DFT-PBEsol gives In6PAs5 in Cm (-3% biaxial strain in the (100) plane) an energy difference ΔE with respect to the unstrained lattice of 12.46 meV per atom and a mean in-plane stress σ∥ (positive = tensile) of -2.490 GPa.
DFT-PBE gives ordered WSe0.5Te1.5 in P3m1 (remark: doubtful: it includes the strain energy of another functional's geometry) an E_f of -0.2 eV/atom.
As measured, Ga0.5In0.5P (alloy, F-43m) at ambient pressure has a band gap of 1.98 eV. PBE0@PBE predicts that CuAu-ordered GaInP2 in P-4m2 (at 1.5 GPa) has a calculated energy band gap of 2.4 eV.
DFT-PBE predicts that Co2ZrSi2 in I4/mmm has a total density of states (TDOS) at EF of 0.466 states/eV per atom.
PBE+D3(BJ) gives ordered AlAs0.75P0.25 in P-43m a K0 of 76 GPa.
PET-OMat-S (machine-learned potential) gives Hf3Si3N8 in P-6 (remark: without LO-TO splitting) a maximum zone-center phonon frequency (no LO-TO splitting) of 938 1/cm.
DFT-r2SCAN predicts that Pb2SnTiO6 in Fm-3m has a calculated smallest direct gap of 3.114 eV.
HSEsol predicts that a sheet of VSe2 (remark: doubtful: this k-mesh is coarse for a metal) has a WF of 4.9 eV.
DFT (LDA) predicts that ordered Ga0.5Al0.5N in Pmn21 (-0.8% biaxial strain in the (001) plane) has a me* of 0.26 m_e.
TPSS gives Ag in C2/m a near-Fermi-level density of states (DOS, window half-width ≈ 0.2 eV) of 0.272 states/eV per atom and a ⟨vF⟩ of 13.95 10⁵ m/s.
r²SCAN+rVV10 gives Sn3PtSe8 in P-3m1 (+0.8% biaxial strain in the (0001) plane) an energy difference ΔE with respect to the unstrained lattice of 1.342 meV per atom and a mean in-plane stress σ∥ (positive = tensile) of 1.089 GPa.
SevenNet-l3i5+D3(BJ) (machine-learned potential) predicts that Hf3SnS8 in P-3m1 (+1% biaxial strain in the (0001) plane) has a volume of 22 Å3/atom.